formula & case & method & remark & result \\
\hline
normal near-interface Si-Si bond with H introduced at the site in model 2 of the SiO2/Si(001) stack & z = 1.9 Å into Si, with z = 0 at interface 1 & HISS & one site in one model; not checked against measurements & passivation energy E_pass vs. molecular H2 (EF = Ev + Eg/2 of Si, exothermic if negative) 0.63 eV \\
V_O–2H complex near the interface of a-Al2O3 on a-InGaZnO4 & 0.6 Å deep in a-Al2O3, measured from interface 1 & DFT-r2SCAN & one site in one model; a lower structure may be missing; the passivant doesn't stay bonded at the defect; not checked against measurements & reaction energy of passivation with H2 as the atomic reservoir, EF at midgap of amorphous InGaZnO4 (negative if exothermic) -2.05 eV \\
Al on Ga's site with added H near the interface of amorphous SiO2 on amorphous InGaZnO4 (model 2) & 6.4 Å deep in a-InGaZnO4, measured from interface 1 & HISS & one site in one model; not checked against measurements & reaction energy of passivation with H2 as the atomic reservoir, EF at midgap of amorphous InGaZnO4 (negative if exothermic) -2.42 eV \\
O vacancy with added H near the amorphous HfO2/amorphous InGa3Zn2O8 interface & 0.1 Å deep in a-HfO2, measured from interface 2 & HISS & one site in one model; the defect moves or rebonds away from this site; a lower structure may be missing; the passivant doesn't stay bonded at the defect; a nearby site is lower; a lower state of another sort isn't counted; not checked against measurements & reaction energy of passivation with H2 as the atomic reservoir, EF at midgap of amorphous InGa3Zn2O8 (negative if exothermic) -1.18 eV \\
a Si vacancy with added 2 H near the interface of Si3N4 on Si(001) & 3.8 Å into the Si from interface 1 & DFT-HSE06 & one site in one model; the defect moves or rebonds away from this site; includes a wider rearrangement of the stack; not checked against measurements & passivation energy E_pass vs. molecular H2 (EF = Ev + Eg/2 of Si, exothermic if negative) -1.04 eV \\
N DB (two Si backbonds) + H near the Si2N2O/Si(001) interface & 3.2 Å deep in a-Si2N2O, measured from interface 2 & DFT-HSE06 & one site in one model; a lower structure may be missing; not checked against measurements & passivation energy E_pass vs. molecular H2 (EF = Ev + Eg/2 of Si, exothermic if negative) -2.19 eV \\
an O vacancy with added H near the interface of amorphous HfO2 on amorphous InGaZn4O7 & 5.4 Å into the amorphous HfO2 from interface 1 & DFT-r2SCAN & one site in one model; the defect moves or rebonds away from this site; a lower structure may be missing; the passivant doesn't stay bonded at the defect; not checked against measurements & reaction energy of passivation with H2 as the atomic reservoir, EF at midgap of amorphous InGaZn4O7 (negative if exothermic) -1.81 eV \\
O vacancy with added H near the amorphous Al2O3/amorphous InGa3Zn2O8 interface & 2.0 Å deep in a-Al2O3, measured from interface 1 & DFT-r2SCAN & one site in one model; includes a wider rearrangement of the stack; an unsure charge correction; a lower structure may be missing; the passivant doesn't stay bonded at the defect; not checked against measurements & reaction energy of passivation with H2 as the atomic reservoir, EF at midgap of amorphous InGa3Zn2O8 (negative if exothermic) -2.26 eV \\
substitutional Al at the In site with added H near the interface between amorphous Al2O3 and bixbyite In2O3(001) & site in bixbyite In2O3, depth 6.6 Å, origin at interface 1 & HISS & one site in one model; not checked against measurements & energy change on passivation, with atoms drawn from or returned to molecular H2 and the Fermi energy at the bandgap center of bixbyite-phase In2O3 (negative if energy is released) -1.86 eV \\
N on O's site with added H near the interface of amorphous Al2O3 on amorphous InGaZn4O7 & 6.4 Å into the amorphous InGaZn4O7 from interface 1 & DFT-r2SCAN & one site in one model; includes a wider rearrangement of the stack; not checked against measurements & reaction energy of passivation with H2 as the atomic reservoir, EF at midgap of amorphous InGaZn4O7 (negative if exothermic) -1.79 eV \\
tin substituting for gallium together with added hydrogen near the amorphous HfO2/amorphous InGaZnO4 interface & 2.9 Å deep in a-InGaZnO4, measured from interface 1 & HISS & one site in one model; not checked against measurements & reaction energy of passivation with H2 as the atomic reservoir, EF at midgap of amorphous InGaZnO4 (negative if exothermic) -2.03 eV \\
an N dangling bond (backed by three Ga) with added H near the interface of SiO2 on the polar faces of Al0.25Ga0.75N & 1.1 Å into the Al0.25Ga0.75N from interface 2, the N face, (000-1), of Al0.25Ga0.75N against SiO2 & DFT-r2SCAN & one site in one model; a lower structure may be missing; not checked against measurements & energy change upon passivation, with atoms supplied by or released as H2 molecules and the Fermi energy at the center of the Al0.25Ga0.75N bandgap (negative when exothermic) -2.23 eV \\
regular Sn-Al bond with added H near the interface of amorphous Al2O3 on SnO(001) & SnO side of interface 1, d = 0.7 Å & r2SCAN+rVV10 & one site in one model; the passivant doesn't stay bonded at the defect; the defect moves or rebonds away from this site; not checked against measurements & energy change upon passivation, with atoms supplied by or released as H2 molecules and the Fermi energy at the center of the SnO bandgap (negative when exothermic) 0.27 eV \\
O dangling bond (backed by one Si) with added H near the interface of SiO2 on Si0.75Ge0.25(110) strained to Si & 5.8 Å deep in a-SiO2, measured from interface 1 & HISS & one site in one model; a lower structure may be missing; the same calculation in HSE06 missed its lab check & energy change upon passivation, with atoms supplied by or released as H2 molecules and the Fermi energy at the center of the Si0.75Ge0.25 bandgap (negative when exothermic) -2.21 eV \\
an O vacancy with added H near the interface of HfO2/SiO2 on Si0.75Ge0.25(001) strained to Si & 0.1 Å into the amorphous SiO2 from interface 1, the upper (001) face of Si0.75Ge0.25 against SiO2 & DFT-r2SCAN & one site in one model; not checked against measurements & energy change upon passivation, with atoms supplied by or released as H2 molecules and the Fermi energy at the center of the Si0.75Ge0.25 bandgap (negative when exothermic) 0.74 eV \\
regular Si-Si bond with added 2 H near the interface of Si4O5N2 on Si(001) & z = 1.0 Å into Si, with z = 0 at interface 1 & DFT-r2SCAN & one site in one model; not checked against measurements & passivation energy E_pass vs. molecular H2 (EF = Ev + Eg/2 of Si, exothermic if negative) -0.06 eV \\
dangling bond on a Si atom back-bonded to three Si atoms, with H added, near the interface between Al2O3 and Si(001) & 0.9 Å deep in Si, interface 1, top Al2O3/Si(001) interface & HISS & one site in one model; a lower structure may be missing; the same calculation in HSE06 missed its lab check & passivation energy E_pass vs. molecular H2 (EF = Ev + Eg/2 of Si, exothermic if negative) -0.98 eV \\
hafnium substituting for indium together with added hydrogen near the amorphous HfO2/amorphous In3GaZn2O8 interface & 3.1 Å deep in a-In3GaZn2O8, measured from interface 1 & HISS & one site in one model; not checked against measurements & reaction energy of passivation with H2 as the atomic reservoir, EF at midgap of amorphous In3GaZn2O8 (negative if exothermic) -1.48 eV \\
Si dangling bond (back-bonded to one Ge, one O and one Si) with added H near the interface between HfO2/SiO2 and Si0.5Ge0.5(001) strained to the Si lattice & lower Si0.5Ge0.5 (001) face against SiO2, interface 4, 0.4 Å into Si0.5Ge0.5 & DFT-r2SCAN & one site in one model; a lower structure may be missing; the same calculation in HSE06 missed its lab check & energy change upon passivation, with atoms supplied by or released as H2 molecules and the Fermi energy at the center of the Si0.5Ge0.5 bandgap (negative when exothermic) -1.32 eV \\
aluminum substituting for indium together with added hydrogen near the amorphous HfO2/amorphous In2O3 interface & 6.7 Å deep in a-In2O3, measured from interface 1 & HISS & one site in one model; not checked against measurements & reaction energy of passivation with H2 as the atomic reservoir, EF at midgap of amorphous In2O3 (negative if exothermic) -2.36 eV \\
O vacancy with added 2 H near the interface of SiO2 on the polar faces of 4H-SiC & depth 0.9 Å in a-SiO2 from interface 1, on Si-face 4H-SiC (0001) & DFT-HSE06 & one site in one model; not checked against measurements & reaction energy of defect passivation against molecular H2, with the Fermi level half the band gap above the 4H-SiC valence band edge (positive if endothermic, negative if exothermic) -0.10 eV \\
O vacancy with added 2 H near the interface of amorphous Al2O3 on β-Ga2O3(-201) & 1.1 Å into the β-Ga2O3 from interface 1 & DFT-HSE06 & one site in one model; the passivant doesn't stay bonded at the defect; includes a wider rearrangement of the stack; not checked against measurements & passivation reaction energy (negative if exothermic) exchanging atoms with H2 molecules (Fermi level at mid-gap of β-Ga2O3) -2.25 eV \\
a Ge dangling bond (backed by three Ge) with added H near the interface of nitrided GeO2 on Ge(001) & 0.9 Å into the Ge from interface 2 & DFT-HSE06 & one site in one model; a lower structure may be missing; not checked against measurements & passivation energy E_pass vs. molecular H2 (EF = Ev + Eg/2 of Ge, exothermic if negative) -0.35 eV \\
V_O–2H complex near the interface of a-Al2O3 on a-SiO2 & 2.1 Å deep in a-Al2O3, measured from interface 1 & DFT-HSE06 & one site in one model; an unsure charge correction; a lower structure may be missing; not checked against measurements & reaction energy of passivation with H2 as the atomic reservoir, EF at midgap of amorphous Al2O3 (negative if exothermic) 0.31 eV \\